Computed values

SrCaH4 [No. 26], (010) slab, 20.8 Å film
functional: HSE06+D3(BJ)
conduction band minimum below the vacuum level: 1.0 eV

Na2Mg2SbP [No. 8]
functional: AM05
average electron effective mass: 0.11 m_0

HZO [No. 14], (001) slab, 10.8 Å film
functional: DFT-PBEsol
IP: 6.7 eV

PtPdTe2Se2 [No. 6], two-dimensional (2D) nanosheet, 1 layer
functional: PBE+D3(BJ)
remark: doubtful
IP: 5.4 eV

dicopper tin trisulfide [No. 9], (010) slab, 17.1 Å film
functional: PBE+U
remark: doubtful: it includes the strain energy of another functional's geometry
γ_surf: 0.4 J m-2

TeSe2 [No. 1]
functional: DFT (LDA)
crystallographic density Dx: 6.293 g cm⁻³
mean nearest-neighbour (NN) spacing: 2.560 Å
average bond length from Te to its 2 closest atoms: 2.667 Å
average bond length from Se to its 2 closest atoms: 2.587 Å

Si8C7Ge [No. 6]
functional: PET-MAD-S 1.6 (machine-learned potential)
K0: 192 GPa

cupric oxide [No. 186], (10-10) slab, 5.3 Å film
functional: MACE-MPA-0 (machine-learned potential)
γ_surf: 0.4 J m-2